formula & symmetry & system & theory & result & measured \\
\hline
MnNb7Se14 & P-6 & (0001) surface & r2SCAN+rVV10 & surface energy γ 0.22 J/m2 & - \\
Ni$_2$Fe$_4$Y$_9$ & P$\bar{1}$, triclinic & - & r2SCAN meta-GGA & E$_f$ 0.01 eV atom⁻¹ & - \\
FeTiSi & Pnma, orthorhombic & - & r2SCAN meta-GGA & calculated density 5.44 g cm⁻³; E$_{compound}$ − E$_{competing}$ phases -33 meV/atom; cohesive energy 5.32 eV atom⁻¹; density of states at the Fermi level 0.25 per eV per atom & FeTiSi (ordered Fe2P-type superstructure, orthorhombic, Ima2): density = 5.51 g/cm³ (X-ray density) \\
BiSbSe$_3$ & P2$_1$/m, monoclinic & - & r2SCAN+rVV10 & E$_f$ -0.35 eV atom⁻¹ & - \\
InMg$_3$Sr & R3m, rhombohedral & - & r2SCAN meta-GGA & calculated density 3.33 g cm⁻³; E$_{compound}$ − E$_{competing}$ phases 71 meV/atom; cohesive energy 2.05 eV atom⁻¹; density of states at the Fermi level 0.54 per eV per atom & - \\
SnAu$_2$Cs$_2$ & I4$_1$/amd, tetragonal & - & r2SCAN meta-GGA & calculated density 6.76 g cm⁻³; E$_{compound}$ − E$_{competing}$ phases 84 meV/atom; cohesive energy 2.62 eV atom⁻¹ & - \\
LaVAl2 & Cmcm & - & r2SCAN meta-GGA & maximum local magnetic moment 2.57 μB; magnetization 0.51 T; modulus of the electron spin polarization P(E$_F$) 65 %; energy by which FM order is favored over the best competing order 25 meV per magnetic atom & - \\
Ga$_5$Fe$_{12}$V$_6$Ge & Pmmm, orthorhombic & (010) slab & r2SCAN meta-GGA & surface energy γ 2.09 J/m2 & - \\